Simulation summary

- amorphous InGaZnO4 generated with a cooling rate of 270 K/ps, In atom (with a share of the trapped electrons; neighbours O at 2.07, 2.09 and 2.26 Å; nearest metal Ga at 2.63 Å; 3.97 Å from the defect) at interstitial H (charge -1; as a hydroxyl; nearest metals Ga at 2.2 Å, Ga at 2.3 Å, Ga at 2.6 Å, Zn at 2.7 Å and Ga at 2.8 Å): HSE06 ΔSCF on r2SCAN geometries (remark: not checked against measurements; a learned potential made the glass; metals trap two of the electrons, and in HSE06 such forms are almost never as stable as charge +1; includes a lasting rearrangement of the glass; without the cell's charged background, about 0.2 eV higher per unit of positive charge) In 3d core-level shift (CLS) from the mean In binding energy in the pristine film 0.02 eV